the ligand-exchange pathway from HfH3F + AlH3 to HfH4 + AlH2F in the gas phase was studied in PW6B95-D3(BJ)//ωB97X-D3(BJ) (remark: not checked against measurements), where its ΔrH(298 K) equals 65.6 kJ/mol.